First-principles data

formula & space group & case & theory & remark & result \\
\hline
low-quartz SiO$_2$(0001), bare, siloxane-terminated & - & C atom (bonded to H, O and 2 C) of intact adsorbed AlMe2(OiPr), coverage 0.70 per nm² & PBEsol ΔSCF on r²SCAN+rVV10 geometries & not checked against measurements & C 1s binding energy shift relative to C bonded to H, O and 2 C in gas-phase AlMe2(OiPr) 0.30 eV \\
monoclinic HfO2 & P21/c & C on O's site next to Sn on Hf's site, charge +2, on the O site with 3 Hf at 2.04 to 2.14 Å, atom: C with 3 O at 1.40 to 1.45 Å, 1 Sn at 2.09 Å and 1 Hf at 2.72 Å, part of the defect & r²SCAN ΔSCF & such values missed their lab check & C 1s XPS chemical shift vs. interstitial C (q = +4) -3.68 eV; initial-state contribution to the C 1s core-level shift relative to interstitial C in charge state +4 -3.05 eV; final-state relaxation contribution to the C 1s BE shift (reference: C interstitial at charge +4) -0.63 eV \\